Simulation summary

Hf segregated at the Σ5 (210)[001] symmetric tilt grain boundary in fcc Rh, substituting for Rh 1.9 Å from the boundary plane, one solute atom per 0.81 nm² by r²SCAN (remark: this method missed its lab check) → segregation energy relative to a substitutional site in bulk Rh (negative = favorable segregation) -0.43 eV
Ag segregant at the Al-terminated Rh(111)/α-Al2O3(0001) coincidence interface, one solute atom per 0.75 nm², matched at 3:1 surface cells, rotated by 30°, Al2O3 strained by -2.2% and -2.2% by RPBE (remark: not checked against measurements; an idealized interface, with no sites tried inside the Al2O3; the cell's two interfaces act on each other across the thin layer) → E_seg,min (from a bulk Rh substitutional site, negative if bound) -0.39 eV
Sn at the Rh(111)/β-Si3N4(0001) coincidence interface, substituting on the most open Rh site, one solute atom per 1.56 nm², matched at 25:3 surface cells, rotated by 30°, Si3N4 strained by 2% and 2% by r²SCAN (remark: not checked against measurements; an idealized interface, with no sites tried inside the Si3N4) → segregation energy relative to a substitutional site in bulk Rh (negative = favorable segregation) -0.51 eV
Mg at the coincidence interface of Rh(111) with Si-terminated 3C-SiC(111), one solute atom per 0.75 nm², matched at 4:3 surface cells, rotated by 30°, SiC strained by 0.7% and 0.7% by RPBE (remark: not checked against measurements; an idealized interface, with no sites tried inside the SiC) → E_seg,min (from a bulk Rh substitutional site, negative if bound) -0.27 eV